Calculated properties

Formula, Space group, System, Theory, Remark, Result
In4Ga3AlSe8, No. 111, -, MN15-L, -, density of states within about 0.4 eV of the Fermi level 0.122 states/eV per atom
ThNiSi(1 1 0) slab, No. 109, thickness t = 4.3 Å, r²SCAN+rVV10, -, surface energy 1.75 J/m²
TiIrO4(0 1 0) slab, No. 31, thickness t = 9.1 Å, r²SCAN, -, surface energy 1.10 J/m²
Ta2W2SSe7, No. 156, "neutral tantalum vacancy (site 1 of 2), calculated in a cell of 48 atoms", r²SCAN+D3(BJ), -, mean outward shift of the defect site's first shell of neighbours 0.028 Å; largest shift of a host atom 0.100 Å
KLi2LuSb2, C2/m, -, PET-OMat-S (machine-learned potential), -, volume 27.0 Å³ per atom
MgSc3O, No. 221, -, OFR2, -, density of states within about 0.4 eV of the Fermi level 0.667 states/eV per atom
Al2SnO5, No. 63, "gallium atom occupying a tin lattice site, 1-in-6 replacement", r²SCAN, -, net spin moment of the cell 1 μB; largest spin moment on one atom 0.227 μB
Ba5InSi2, No. 69, "aluminum atom occupying an indium lattice site, 1-in-4 replacement", r²SCAN+SOC, -, density of states within about 0.4 eV of the Fermi level 0.818 states/eV per atom
Sr2Ni6Sn, No. 12, -, GGA-PBEsol, -, bulk modulus 96 GPa
SnSiGe2(10-10) slab, No. 164, 10.7 Å film with H-terminated surfaces, SOGGA, -, electron affinity 3.95 eV
GeSiO4, No. 47, "neutral silicon vacancy (site 2 of 2), 48-atom supercell, referenced to the pure elements", r²SCAN, -, defect formation energy 15.27 eV
Sr3IrO6, P21/c, "neutral O vacancy (site 3 of 3), 40-atom cell, from the pure elements", HSE, not the ground state; doubtful: it includes the strain energy of another functional's geometry, defect formation energy 2.79 eV
W2VReS8, No. 25, "bromine atom occupying a sulfur lattice site (site 4 of 4), 1-in-16 replacement", rev-vdW-DF2, doubtful: it includes the strain energy of another functional's geometry, substitution energy 1.33 eV
Sc4PtZn2Ga, No. 166, "neutral antisite scandium on the zinc sublattice, calculated in a cell of 32 atoms", HSE, -, density of states within about 0.4 eV of the Fermi level 0.475 states/eV per atom
YPdAuIn, No. 216, "neutral palladium vacancy, calculated in a cell of 32 atoms", r²SCAN+SOC, -, density of states within about 0.4 eV of the Fermi level 0.474 states/eV per atom
Y3PtIn3Sn2, -, "(10-10) film, about 13 Å thick (on the ordered crystal's own axes), with Si for the outermost Sn", HSE12s+SOC, -, work function 3.33 eV